Simulation summary

Crystal, Space group, System, Functional, Work function [eV]
(100)-oriented SnCrO4 surface, Cmmm, O termination above CrSnO2, r2SCAN, 7.58
(0001)-oriented InCuY surface, P-62m, Y3Cu termination above Cu2In3, r2SCAN, 3.15
CaGa2, P63/mmc, "(10-10) surface, ending in Ca over Ga", r2SCAN, 2.26
(10-10)-oriented NbNaS2 surface, P6_3/mmc, a half-occupied layer of NaNb termination above S, r2SCAN, 3.18
(010)-oriented PtNi5 surface, C2/m, 2 Ni termination above NiPt, r2SCAN, 4.29
La2PdPt, Amm2, "(001) surface, ending in La over Pt", r2SCAN, 2.45
(110)-oriented InIr2Nb2Sb surface, I-42d, InIr2Nb2Sb termination above InIr2Nb2Sb, r2SCAN, 4.30
(101)-oriented Sn2Zn3Ru2 surface, Pnma, Sn termination above Ru and 2 Zn, r2SCAN, 4.44
(101)-oriented InCo2Y surface, Pmma, Co termination above In, r2SCAN, 4.18
(100)-oriented HfB12 surface, Fm-3m, 4 B termination above 4 B, r2SCAN, 4.78
(0001)-oriented ZrHfN surface, P3m1, Zr termination above N, r2SCAN, 4.21
(101)-oriented SnCoY surface, Pnma, "YSn termination above Y, Co and Sn", r2SCAN, 3.35
(0001)-oriented Ti5Si2C3 MAX phase surface, -, Ti termination above C, r2SCAN, 4.69
(001)-oriented Pt4Si surface, P4/nmm, a half-occupied layer of Si termination above 2 Pt, r2SCAN, 5.11
(110)-oriented Sn3Yb surface, Pm-3m, a half-occupied layer of YbSn termination above 2 Sn, r2SCAN, 3.60
(001)-oriented PdIrMg4La2 surface, Amm2, La termination above 2 Mg and Ir, r2SCAN, 2.70
(0001)-oriented Re2Nd surface, P6_3/mmc, Nd termination above 3 Re, r2SCAN, 2.00
(31-3)-oriented Ga4Au2Sc3 surface, C2/m, Ga4Au2Sc3 termination above Ga4Au2Sc3, r2SCAN, 4.45
YPdGa2Al4, P4/mmm, "(100) surface, ending in Ga2Al2 over YPdAl2", r2SCAN, 4.73
(100)-oriented Ti5Si2P2 surface, Cmce, P termination above 2 Ti, r2SCAN, 4.63
Mg3Cr2Al18, Fd-3m, "(111) surface, ending in 3 Al over 3 Al and 6 Al", r2SCAN, 4.41
MgSc5N6, C2/m, "(10-1) surface, ending in MgSc5N6 over MgSc5N6", r2SCAN, 4.56
(101)-oriented Ni2UB2C surface, I4/mmm, Ni termination above B, r2SCAN, 4.74
CoAsS, Pca21, "(001) surface, ending in S over Co", r2SCAN, 5.06
Pt3AgZn2, P4/mmm, "(100) surface, ending in half a plane of Pt over AgZn2", r2SCAN, 4.56
(001)-oriented In5IrSr surface, P4/mmm, 2 In termination above Ir, r2SCAN, 3.90
(10-11)-oriented Ga5Ba6N surface, R-3c, a half-occupied layer of N termination above Ga, r2SCAN, 2.21
(0001)-oriented MAX-phase GaTi2N surface, -, Ti termination above N, r2SCAN, 4.77
(011)-oriented Ti4Sr4O11 surface, Amm2, a half-occupied layer of O termination above a half-occupied layer of O and Sr2Ti2O2, r2SCAN, 3.28
(011)-oriented Ag2Sr surface, Imma, SrAg termination above Ag, r2SCAN, 2.61
(001)-oriented Ga2Sc surface, Cmmm, a half-occupied layer of Ga termination above Sc2Ga, r2SCAN, 4.01
(001)-oriented CoFeYB2 surface, I-4m2, B termination above FeCo, r2SCAN, 5.51